Formula	Theory	Cell efficiency under the laser at 638 nm [%]	Fill factor under the laser at 638 nm [%]	Short-circuit current per watt under the laser at 638 nm [mA/W]	Open-circuit voltage under the laser at 638 nm [V]
half-Heusler TiPdSn	a photovoltaic cell's simulation (drift-diffusion, with HSE06's gap and AMSET on r2SCAN's bands)	7.6	59	514	0.25